First-principles data

A H–vacancy defect pair (Hᵢ–V_Al) in wurtzite AlN (No. 186) (charge -1, spin 1/2, about Cs symmetry, nucleus: H with 1 N at 1.03 Å, part of the defect, 2.65 Å from the atom with the most spin) was studied in DFT-HSE06, where its ¹H Fermi contact coupling equals 0.77 MHz, its ¹H dipolar hyperfine coupling T (A∥ = a_iso + 2T) equals 3.88 MHz and its integrated spin magnetization in the atom's Voronoi volume equals 0.006 electrons.
The reaction O-H* + HfCl4 → O-HfCl3* + HCl on amorphous Si₂N₂O slab bearing NH₂ (1.7 nm⁻²), OH (3.4 nm⁻²) and NH (3.4 nm⁻²) (1.18 nm² periodic slab, gas held at 10 Pa) was studied in transition-state theory on rev-vdW-DF2//r²SCAN+rVV10 (remark: not checked against measurements; its edge-sharing tetrahedra may be unusually reactive; one patch of a glass that a learned potential made; the adsorbed by-product has given its proton to another atom; the slab has a lower form), where its activation energy from the local Arrhenius slope for gaseous product desorption at 250 °C equals 0.52 eV and its log10[k_des(product) (s⁻¹)] at 250 °C equals 11.1.
Within DFT-r2SCAN, a Zn atom (bonded to 5 O; 3.48 Å from the defect) at an O vacancy (charge +2; the missing O was bonded to 2 In and 2 Zn; nearest metals In at 1.8 Å, Zn at 2.2 Å, Zn at 2.5 Å, In at 2.9 Å and Zn at 3.2 Å) in a-In-Zn-O (cation ratio In:Zn = 1:5) (remark: such values missed their lab check; a learned potential made the glass) is found to have a ⁶⁷Zn NQCC (C_Q) of -21.5 MHz and a η_Q of 0.24.
gaseous GaC8H20N, the monomer of Ga2(NEt2)2(tBu)2H2 (from the crystal with space group P21/c, 2 formula units per primitive cell) was studied in rev-vdW-DF2, where its dipole moment equals 0.84 D.
Within r²SCAN on r²SCAN+rVV10 geometries, a surface Al atom (bonded to 8 Al, and to Mo of the adsorbate; 0.1 Å above the adsorbate-free surface's top heavy atom) beside the adsorbed product of the step MoCl4* → MoCl3* + Cl* (earlier: MoCl5 dissociates at its bond to Cl) on bare Al(111) (coverage 0.91 per nm²) (remark: the product may have lower forms) is found to have a Bader charge on Al in the ground state of 0.61 e and a q_Bader(Al) with the core hole (hole charge included) of -1.69 e.
Within DFT-r2SCAN, an O atom (bonded to 4 Zn; 3.19 Å from the defect) at an O vacancy (charge 0; the missing O was bonded to 2 Ga and 1 Zn; nearest metals Ga at 1.4 Å, Ga at 1.6 Å, Zn at 1.7 Å, Ga at 3.1 Å and Ga at 3.5 Å) in non-crystalline In–Ga–Zn oxide with [In]:[Ga]:[Zn] = 1:1:4 (remark: such values missed their lab check; a learned potential made the glass) is found to have a ¹⁷O QCC (C_Q) of -2.29 MHz and a η_Q of 0.32.
tetragonal WSi₂ (No. 139) (C11b-type structure, compressive loading in the [100] direction, uniaxial stress state) was studied in DFT-r2SCAN, where its elastic strain energy per atom under a compressive strain of 0.8% equals 1.1 meV per atom, its elastic strain energy per atom under a compressive strain of 2% equals 7.2 meV per atom, its elastic strain energy per atom under a compressive strain of 4% equals 29.4 meV per atom, its elastic strain energy per atom under a compressive strain of 6% equals 67.6 meV per atom, its elastic strain energy per atom under a compressive strain of 8% equals 122.2 meV per atom and its elastic strain energy per atom under a compressive strain of 10% equals 192.9 meV per atom.
Within DFT-r2SCAN, tetragonal (P42/nmc) Hf0.5Zr0.5O2 with Sm on 18.8% of the cation sites and compensating vacancies on 4.69% of the O sites (stress-free, one quasi-random Hf13Zr13Sm6O61 cell) (remark: not checked against measurements; the tetragonal cell is distorted, and is tetragonal only on average; nearer to cubic than to tetragonal) is found to have a shortest pseudocubic lattice parameter of 5.165 Å, an intermediate edge length of the pseudocubic cell of 5.175 Å and a length of the longest pseudocubic cell edge of 5.190 Å.
(001)-oriented polar orthorhombic Hf₀.₅Zr₀.₅O₂ (space group Pca2_1) between short-circuited titanium-terminated TiB₂(0001) electrodes (8 cation planes thick, ordered alloy, AlB2-type TiB2 strained to fit the film, abrupt single-domain model, polarization counted from cubic fluorite, planes counted from the interface that the polarization points away from) was studied in r²SCAN+rVV10 (remark: not checked against measurements), where its plane-resolved DOS at E = E_F in cation plane no. 7 equals 0.24 per eV per cation and its plane-resolved DOS at E = E_F in cation plane no. 8 equals 0.46 per eV per cation.
Within DFT-HSE06, Ba on Cu's site in Cu2O (Pn-3m) is found to have a shortest Ba–O bond length, q = +1 of 2.46 Å and a distance of the Ba atom from the lattice site, charge +1 of 0.72 Å.
Within DFT-r2SCAN, an In atom (with a share of the trapped electrons; neighbours O at 2.10, 2.15, 2.25 and 2.27 Å; nearest metal Ga at 2.60 Å; 4.53 Å from the defect) at interstitial H (charge -1; as a hydroxyl; nearest metals Ga at 2.4 Å, In at 2.7 Å, In at 2.8 Å, In at 2.8 Å and In at 3.2 Å) in amorphous In-Ga oxide (In:Ga = 2:1) (remark: not checked against measurements; a learned potential made the glass; it may ionize in a larger cell; metals trap two of the electrons, and in HSE06 such forms are almost never as stable as charge +1; without the cell's charged background, about 0.2 eV higher per unit of positive charge; with the core hole its sign may differ) is found to have an initial-state indium 1s core-electron binding energy minus its mean value in the film without defects of 0.04 eV and an initial-state indium 1s core-electron binding energy minus that of the same atom without the defect of 0.04 eV.
Within DFT-r2SCAN, Re substituting for Mo at the unstable stacking fault for 1/2[11̄1] slip on (110) in cubic Mo (No. 229) is found to have a Bader charge of Re at the site nearest the fault plane of -0.78 e, a d_min(Re–X) at the site nearest the fault plane, X = any neighboring atom of 2.675 Å, a rhenium Bader net charge away from the fault (bulk-like site) of -0.83 e, a shortest bond length of Re in the bulk-like region away from the fault of 2.725 Å and a relaxation volume Ω_rel in the bulk-like region distant from the fault of -0.9 Å3.
Within rev-vdW-DF2 on r²SCAN+rVV10 geometries, one H2 molecule in MgSiO₃ glass (at the bottleneck of one simulation cell, within a ring of 1 Mg, 4 Si and 5 O, centered 1.74 Å from the nearest atom of the unperturbed glass, shortest contact H···O 2.10 Å) (remark: not checked against measurements; a learned potential made the glass) is found to have a percolation barrier for permeation through the glass, measured from the free gas of 1.36 eV and a migration energy E_m (deepest site to the peak of the lowest-barrier path across the glass) of 1.44 eV.
Within harmonic transition-state theory on optB88-vdW//rev-vdW-DF2, the reaction AlCl* → Al* + Cl* on Al/Ni-terminated NiAl(110) precovered with 10.7 O per nm² (simulation cell of 0.94 nm² in the surface plane) (remark: the same calculation in rev-vdW-DF2 missed its lab check on clean surfaces' barriers; the surface itself rearranges; any barrier to entering the layer is left out; only an estimate, as no saddle converged) is found to have a log10 of the unblocked reaction probability per gas-surface encounter at 300 °C (no blocking by the layer) of 0.0.
monoclinic MoO₂I₂ (No. 15) was studied in RPBE//rev-vdW-DF2 (remark: not checked against measurements; has imaginary modes; its phonons are doubtful), where its formation enthalpy at 298 K in the harmonic approximation, referenced to solid Mo, O₂ gas at 1 bar and I2 gas at 1 bar equals -1.031 eV per atom.
Ge (Fd-3m) with P on 0.463% of the Ge sites (2.0×10²⁰ cm⁻³) (periodic array of neutral dopants, at the undoped r2SCAN lattice, no spin-orbit coupling, conduction band edge taken at L) was studied in LAK on r²SCAN geometries (remark: not checked against measurements; the sampled k-points may miss some valleys), where its Fermi level position above the CBM (pristine host, same electron density, compensating jellium) equals 0.194 eV.
the bcc W(110) / one sheet of h-BN / bcc W(110) junction (bottom-up order, 7:9:7 commensurate surface cells, strain magnitude ≤ 1.6%, twist of 6° then 6° between successive close-packed rows, sheet zigzag rows taken as its close-packed rows) was studied in r²SCAN + Landauer transport (remark: this method missed its lab check on sharp joins of pure metals; an idealized interface; a layer is distorted or partly rebuilt), where its ASR (area-specific resistance) equals 7.45 fΩ m², its average reflection probability R equals 86.0 % and its Landauer conductance per unit area equals 0.1155 ×10¹⁵ S/m².
anatase TiO2 with 1 Si for Ti in 8 formula units ((101) film at -2% biaxial strain, space group Cm, the ideal anatase cell's axes, single domain at 0 K and fixed strain) was studied in DFT (LDA) (remark: the same calculation in r2SCAN+rVV10 missed its lab check; r2SCAN+rVV10 missed a lab check of how strain shifts anatase's soft mode), where its induced OOP polarization at 1 MV/cm (dielectrically softer sense) equals 3.38 μC cm⁻² and its dielectric energy storage density under 1 MV/cm perpendicular to the film for the softer field sign equals 1.68 J/cm³.
Within DFT-r2SCAN, one H substituting for O in amorphous In-Ga-Zn oxide (In:Ga:Zn = 1:3:2) (defect charge 0, H lying 2.41 Å from the closest O and bound to In at 1.73 and 2.03 Å and to Ga at 2.16 Å) (remark: a learned potential made the glass) is found to have a net atomic charge of H from Bader analysis of -0.45 e.
The recoil ejection of Hf from the surface of fluorinated monoclinic HfO2(001), with 7.6 bridging F per nm² (kick along the outward normal to the Hf atom, which has 4 Hf-O and 2 Hf-F bonds to the surface and lies 1.13 Å below the highest atom, 1.06 nm² cell at 0 K) was studied in RPBE on r²SCAN geometries (remark: not checked against measurements), where its frozen-geometry removal energy E_rem of neutral Hf equals 22.88 eV.
Within ωB97M-V/SMD//B3LYP-D4, Si–N scission by H2O (aq, H₃PO₄-assisted) at corner SiH-NH of cage Si₄(NH)₆ (Si3N4 cluster model, H at other corners) (associative pathway, 3 additional explicit waters, etchant concentration 1 mol/L) (remark: this method missed its lab check; no saddle was found, so a constrained structure stands in for it) is found to have an electronic energy of the Si–O bond-forming first transition state with respect to the separated reactants of -45.6 kJ/mol.
Within DFT (LDA), Cd-substituted Pbca HfO₂ (antipolar orthorhombic), Cd/(all cations) = 6.25%, compensating O vacancy site fraction = 3.12% (cell and ions relaxed to zero stress, single Hf₃₀Cd₂O₆₂ SQS cell) (remark: not checked against measurements) is found to have an energy referenced to the polar Pca21 structure of -21.0 meV per formula unit.
Within LAK on r²SCAN geometries, a Ga atom (neighbours O at 1.92, 1.96, 2.02, 2.08, 2.10 and 2.21 Å; nearest metal Zn at 2.96 Å; 4.66 Å from the defect) at an O vacancy (charge +1; the missing O was bonded to 1 Ga and 2 Zn; nearest metals Zn at 1.7 Å, Ga at 1.9 Å, Zn at 2.1 Å, Ga at 3.1 Å and Ga at 3.4 Å) in amorphous Ga-Zn oxide (Ga:Zn = 1:1) (remark: a learned potential made the glass; this form is never the stable one in HSE06) is found to have a l = 0 component of the spin population in the atom's PAW augmentation sphere of 0.001 electrons, a p contribution to the atom's net spin in its projector augmented-wave (PAW) sphere of 0.001 electrons and a d-projected spin population within the atomic PAW sphere of 0.000 electrons.
Within PBEsol ΔSCF on r²SCAN+rVV10 geometries, a surface Co atom (bonded to 7 Si, and to Si of the adsorbate; 0.4 Å below the adsorbate-free surface's top heavy atom) beside reacted SiF4 (split into F3Si (on Co) and F (on Si)) on clean CoSi₂(111) with the surface stacking sequence Si/Co/Si (at a coverage of 0.91/nm²) (remark: its lab check passed, but had no case like this; other products may be lower) is found to have a ΔE_B(Co 2p3/2) relative to the substrate line of 0.11 eV.
Within r²SCAN+rVV10, the reaction nPrCOOH → C4H7O2* + H* (by C-H scission; nPrCOOH = butanoic acid) on clean (0001) surface of ruthenium (lateral cell area: 1.01 nm²) is found to have a Bader charge of the reacting Ru atom at the transition state of 0.04 e, a Bader charge of the reacting C atom at the transition state of -0.06 e and a Bader charge of the reacting H atom at the transition state of -0.04 e.
thermally driven ALD of rhodium on Rh(111) with [Rh(η5-C5H5)(η2-C2H4)2] in the first half-cycle and O₂ in the second (doses: 10 Pa for 2 s then 100 Pa for 10 s, with 5 s purges) was studied in a mean-field microkinetic model on rev-vdW-DF2 (worse than guessing on published processes) (remark: this model missed its lab check; the model has no sink for the precursor's carbon, so any that stays limits growth; self-limited growth, with solid C favoured; not yet steady), where its net growth per cycle (GPC) of Rh at 100 °C equals 0.17 atoms/nm².
Mo on W's site at the ⟨100⟩ edge dislocation in W (Im-3m) (Burgers vector ⟨100⟩, line along ⟨011⟩, glide plane (011), one defect per 8.9 Å of line) was studied in DFT-PBEsol (remark: the same calculation in r2SCAN missed its lab check), where its segregation energy to the dislocation, sign chosen so that positive means attraction equals 0.20 eV.
HfO₂ (polar orthorhombic Pca2₁) doped with Fe on 12.5% of the cation sublattice and charge-balanced by vacancies on 3.12% of O sites (cell and ions relaxed to zero stress, single Hf₂₈Fe₄O₆₂ SQS cell) was studied in DFT-HSE06 (remark: not checked against measurements), where its direction-averaged optical permittivity equals 4.46.
Within harmonic transition-state theory on RPBE//rev-vdW-DF2, SiH₂I_ad → SiHI_ad + H_ad on RhSi(011) (MnP-type, Si-terminated, axes b < a < c) is found to have a log10 of the rate constant of the forward reaction in s⁻¹ at 200 °C of 9.6, a log10 of the rate constant of the forward reaction in s⁻¹ at 300 °C of 10.3, a log10 of the rate constant of the forward reaction in s⁻¹ at 400 °C of 10.8 and a log10 of the backward rate constant in site⁻¹ s⁻¹ at 300 °C and unit coverages of 9.3.
An O atom (neighbours Ga at 1.79 Å (which has 4 O), Zn at 1.90 Å (4 O), In at 2.06 Å (6 O)) in amorphous In-Ga-Zn oxide (In:Ga:Zn = 4:1:1) (defect-free, quenched sample 1, 1 eV broadening, energy scale calibrated to ZnO's measured peak) was studied in LAK with a full core hole on r²SCAN geometries (remark: not checked against measurements; a learned potential made the glass), where its O K-edge absorption cross section at the 1st of 3 peaks equals 1.04 Mb, its σ_peak (O K-edge, 2nd of 3 peaks) equals 0.84 Mb and its oxygen K-edge X-ray absorption cross section at peak 3 of 3 equals 0.36 Mb.
Within DFT-PBEsol, W at the Rh/TiN coincidence phase boundary with (111) planes facing each other and Ti-terminated TiN (solute coverage 1 atom per 1.00 nm², 16:13 coincidence cell, 13.9° rotation, TiN strained -0.4% and -0.4%) (remark: the same calculation in r2SCAN missed its lab check; an idealized interface, with no sites tried inside the TiN; the conductor would break within itself first) is found to have a Rice-Wang change in cleavage work per impurity atom (negative when embrittling), impurity left on the TiN side of the cleaved interface of 3.96 eV.
hydrolytic Ge–F scission in Ge(OH)₃-F by H₃O⁺ under acidic aqueous conditions (3 additional explicit waters, etchant concentration 1 mol/L, associative mechanism, alternative to the lowest-energy path located) was studied in ωB97M-V/C-PCM//B3LYP-D4 (remark: this method missed its lab check; probably too high, as the hydronium must stay beside the bond), where its free energy of activation ΔG_act (25 °C, max. rise from reactants or any prior minimum) equals 85.1 kJ/mol.